DFT results

## TaVMn (Imma)
r2SCAN results
remark: doubtful: it includes the strain energy of another functional's geometry
enthalpy of formation: -0.11 eV atom⁻¹

## PdNi$_2$AgIn$_2$ (Cmmm)
MS0 results
remark: doubtful: it includes the strain energy of another functional's geometry
enthalpy of formation: -0.05 eV atom⁻¹

## Cd$_4$STe$_3$ (P3m1)
PBEsol results
enthalpy of formation: -0.40 eV atom⁻¹

## Ta$_4$ZnPbC$_2$ (P$\bar{6}$m2)
LDA results
remark: doubtful: it includes the strain energy of another functional's geometry
enthalpy of formation: -0.32 eV atom⁻¹